Computed values

crystal & symmetry & case & method & result \\
\hline
In5AsP4 & Cmc21 & (510) surface & r²SCAN+rVV10 & ionisation energy 5.32 eV \\
triclinic Al$_3$CoO$_{24}$W$_4$Y$_4$ & P1 & - & HSE06 hybrid DFT & calculated E$_g$ (direct) 3.85 eV; calculated band gap with SOC 3.76 eV \\
tetragonal Pd$_2$Sb$_2$SrTi (0 0 1) & I-42d & - & r2SCAN meta-GGA & ionisation energy 3.43 eV \\
trigonal Cu$_2$PbSiTe$_4$ & P3$_1$21 & - & r2SCAN meta-GGA & theoretical density 6.19 g/cm^3; E$_{compound}$ − E$_{competing}$ phases 81 meV per atom; E$_{coh}$ 3.19 eV atom⁻¹ \\
monoclinic Al$_4$BaO$_8$Pb & P2$_1$ & - & Boltzmann equation in the hybrid HSE06 & relative weight of the Wigner coherence term in κ$_{lat}$ at 300 K (BTE with the HSE06 hybrid functional) 36.00 %; anisotropy factor κ$_{lat}$(max)/κ$_{lat}$(min) at T = 300 K from the BTE with the HSE06 hybrid functional 1.28; HSE06 Boltzmann-transport lattice thermal conductivity κ$_l$ along the poorest-conducting direction at 300 K 1.50 W m⁻¹ K⁻¹; mean phonon Γ/ω (HSE06, 300 K) 3.3 %; average κ$_L$ at 300 K (HSE06, BTE) 1.67 W m⁻¹ K⁻¹ \\
monoclinic Al$_2$P$_4$Sr$_3$ & C2/c & - & r²SCAN+rVV10 & cell volume per atom 24.7 Å³ per atom \\
rhombohedral Au$_3$InO$_6$ & R-3 & - & HSE06 hybrid DFT & calculated E$_g$ (direct) 0.82 eV \\
triclinic Cd$_2$HgMg$_4$Sb$_{16}$Zn & P1 & - & AMSET without the carriers' screening of phonons (r²SCAN's bands fitted to HSE06's, with spin-orbit coupling) & hole mobility at 600 K (AMSET) 59 cm² V⁻¹ s⁻¹; AMSET-calculated p-type power factor maximized over carrier concentration at 600 K 13.1 μW/(cm K²); S (AMSET, p = 10¹⁹ cm⁻³, T = 600 K) 336 μV K⁻¹; ZT_max (p-type, T = 600 K, κ$_{ph}$ assumed) 0.62; AMSET hole mobility along the second-best axis at 600 K 21 cm² V⁻¹ s⁻¹; intrinsic hole–polar-phonon scattering rate at 600 K 57.0 per ps \\
COS & R3m & - & HSE06+D3 & cell volume per atom 21.6 Å³ per atom \\
hexagonal B$_5$Ir$_3$La$_3$Rh$_6$Si & P-62m & - & r2SCAN meta-GGA & shear modulus of elasticity 97 GPa; Young's modulus of elasticity 253 GPa \\
orthorhombic HfO$_6$Pt$_2$ & Pnnm & - & r2SCAN meta-GGA & shear modulus of elasticity 98 GPa; Young's modulus of elasticity 258 GPa \\
Ga3OCl4 & P-1 & (010) surface & r²SCAN+rVV10 & surface formation energy 0.11 J/m2 \\
Sc8Sb7Te & Fm-3m & spin-orbit: if heavy & Ziman's formula (on r²SCAN's electron-phonon coupling, with PBEsol's spin-orbit correction) & r2SCAN phonon-limited temperature coefficient of resistivity α at 300 K with any correction for spin-orbit coupling 0.372 % per K \\
BeZn3Al4Sb4Te4 & Pm & - & r²SCAN+rVV10 & E$_{compound}$ − E$_{competing}$ phases 38 meV per atom; E$_{coh}$ 3.16 eV atom⁻¹ \\
Al4GeTe & P4/nmm & (001) surface & r²SCAN+rVV10 & work function Φ 4.12 eV \\
trigonal AlAs$_2$Ge$_2$LiSi$_5$ & P3m1 & - & r2SCAN meta-GGA & cell volume per atom 21.3 Å³ per atom \\